## 4H-carborundum, B_i defect, 4H host, orientation-averaged, 1×10²⁰ defects per cm³ in charge state +3, scattering by free electrons and holes omitted
PBEsol (partly with r2SCAN force constants) + T-matrix and Boltzmann transport results
remark: the same calculation in r2SCAN missed its lab check on dopants that give free carriers; the defect's scattering is probably a little low; from a small supercell, whose images affect the defect strongly
κL (300 K, boundary MFP 20 nm): 24.5 W/mK
κL (300 K, boundary MFP 100 nm): 58.5 W/mK
κL (300 K, boundary MFP 1000 nm): 145 W/mK

## aluminium nitride, S_N defect, +1 charge state, excluding phonon scattering by free carriers, isotropic average
HSE06 (partly with r2SCAN force constants) + T-matrix and Boltzmann transport results
remark: the same calculation in r2SCAN missed its lab check on dopants that give free carriers; the defect's scattering is probably a little low
lattice thermal conductivity κL (300 K, 1e17 defects/cm³): 340 W/mK
lattice thermal conductivity at room temperature for a defect concentration of 1 × 10¹⁸ cm⁻³: 335 W/mK
kL (300 K, defect conc. 1e19 cm⁻³): 300 W/mK
lattice thermal conductivity κL (300 K, 1e20 defects/cm³): 193 W/mK
lattice thermal conductivity (LTC) with 1 × 10^21 defects/cm^3 at room temperature: 85.4 W/mK

## ZnInGaO4 (indium gallium zinc oxide) in No. 160, Er-for-In substitution, ordered model, neutral, 1e20 defects/cm³, averaged over directions
PBEsol (partly with r2SCAN force constants) + T-matrix and Boltzmann transport results
remark: the same calculation in r2SCAN missed its lab check; the real, disordered material conducts heat much less well
LTC at room temperature with the defect modelled solely by its mass difference ΔM: 22.1 W/mK
lattice thermal conductivity κL at room temperature including only the force-constant perturbation of the defect: 22.6 W/mK

## α-Ga2O3 in R-3c, F on O's site, charge +1, no free-carrier scattering, 1e20 defects/cm³
HSE06 (partly with r2SCAN force constants) + T-matrix and Boltzmann transport results
remark: the same calculation in r2SCAN missed its lab check on dopants that give free carriers; the defect's scattering is probably a little low
lattice thermal conductivity perpendicular to the c axis at room temperature: 13.8 W/mK
phonon thermal conductivity parallel to the c-axis at room temperature: 15.2 W/mK

## beta-trisilicon tetranitride, P_Si defect, q = -1, P relaxed off-site to a vacancy–interstitial-like geometry, no electron–phonon scattering, isotropic average
r2SCAN + T-matrix and Boltzmann transport results
remark: this method missed its lab check on dopants that give free carriers; the defect's scattering is probably a little low; this method makes the pure crystal's conductivity far too high
lattice thermal conductivity κL (300 K, 1e17 defects/cm³): 205 W/mK
lattice thermal conductivity at room temperature for a defect concentration of 1 × 10¹⁸ cm⁻³: 202 W/mK
kL (300 K, defect conc. 1e19 cm⁻³): 182 W/mK
lattice thermal conductivity κL (300 K, 1e20 defects/cm³): 114 W/mK
lattice thermal conductivity (LTC) with 1 × 10^21 defects/cm^3 at room temperature: 46.4 W/mK

## α-aluminum(III) oxide, N_O defect, charge state -1, free-carrier scattering neglected, defect concentration 1 × 10²⁰ cm⁻³, directionally averaged
PBEsol (partly with r2SCAN force constants) + T-matrix and Boltzmann transport results
remark: the same calculation in r2SCAN missed its lab check on dopants that give free carriers; the defect's scattering is probably a little low
lattice thermal conductivity κL at room temperature including only the force-constant perturbation of the defect: 35.2 W/mK

## indium monoarsenide, Se_As defect, N_defect = 1e20 cm^-3, charge state +1, free-carrier scattering omitted
r2SCAN + T-matrix and Boltzmann transport results
remark: this method missed its lab check on dopants that give free carriers; the defect's scattering is probably a little low; the host's gap nearly or wholly closes in this functional
lattice thermal conductivity κL at room temperature including only the force-constant perturbation of the defect: 20.9 W/mK

## cubic diamond (carbon), Mo_C defect, q = +1, 1 unpaired spin, without phonon-carrier scattering
HSE06 (partly with r2SCAN force constants) + T-matrix and Boltzmann transport results
remark: the same calculation in r2SCAN missed its lab check on dopants that give free carriers; leaves out scattering by the defect's spin or reorientation; rough, as its electronic state depends on the k-points
lattice thermal conductivity κL (300 K, 1e17 defects/cm³): 2530 W/mK
lattice thermal conductivity at room temperature for a defect concentration of 1 × 10¹⁸ cm⁻³: 2210 W/mK
kL (300 K, defect conc. 1e19 cm⁻³): 1290 W/mK
lattice thermal conductivity κL (300 K, 1e20 defects/cm³): 339 W/mK

## germanium, Li_Ge defect, q = -1, S = 2/2, without phonon–carrier scattering, n_def = 1×10²⁰ cm⁻³
HSE06 (partly with r2SCAN force constants) + T-matrix and Boltzmann transport results
remark: the same calculation in r2SCAN missed its lab check on dopants that give free carriers; leaves out scattering by the defect's spin or reorientation; rough, as its electronic state depends on the k-points; rough, as an atom is too loosely held to be harmonic
κL (300 K, boundary MFP 20 nm): 6.03 W/mK
κL (300 K, boundary MFP 100 nm): 9.74 W/mK
κL (300 K, boundary MFP 1000 nm): 13.4 W/mK

## zinc-blende GeSi in F-43m, Pt on Si's site, ordered model, neutral
PBEsol (partly with r2SCAN force constants) + T-matrix and Boltzmann transport results
remark: the same calculation in r2SCAN missed its lab check; may not be converged in the phonon mesh; rough, as its electronic state depends on the k-points; the real, disordered material conducts heat much less well; rough, as an atom is too loosely held to be harmonic; the force constants are rough
lattice thermal conductivity κL (300 K, 1e17 defects/cm³): 106 W/mK
lattice thermal conductivity at room temperature for a defect concentration of 1 × 10¹⁸ cm⁻³: 91.5 W/mK
kL (300 K, defect conc. 1e19 cm⁻³): 54.1 W/mK
lattice thermal conductivity κL (300 K, 1e20 defects/cm³): 17.2 W/mK
lattice thermal conductivity (LTC) with 1 × 10^21 defects/cm^3 at room temperature: 3.27 W/mK